Computed values

compound, functional, remark, formation energy relative to CH4(g) and H2(g) [eV]
cyclic adsorbate cyclo[C(CH2CH3)CH2CH2CH2CHCH] on a Mo(321) slab, optB88-vdW//rev-vdW-DF2, the same calculation in rev-vdW-DF2 missed its lab check, 4.37